Calculated properties

crystal; symmetry; case; functional; remark; displacement threshold energy Ed for creating a stable defect of any kind [eV]; threshold displacement energy for Frenkel pair formation (not necessarily involving the struck atom) [eV]
GaN (gallium nitride); P6_3mc, #186; struck N lattice atom, wurtzite-type, 192-atom supercell at 0 K, recoil atom 4-fold coordinated by Ga, moving toward one bonding partner ~3° off their bond axis, 3° from head-on with a bonding partner, polar angle 71° from c, Ga atom 1.9 Å along the launch line and 0.1 Å off it; r2SCAN molecular dynamics; not checked against measurements; 28.4; 28.4
BN (boron nitride); -; struck B lattice atom, hexagonal BN structure, bonded to 3 N, 192-atom cell at 0 K, at r2SCAN+rVV10's lattice, kicked about 3° off [0001], 88° from pointing at a bonded neighbour, on a line that passes 0.2 Å from the N atom 3.2 Å ahead; r2SCAN molecular dynamics; not checked against measurements; 37.4; 37.4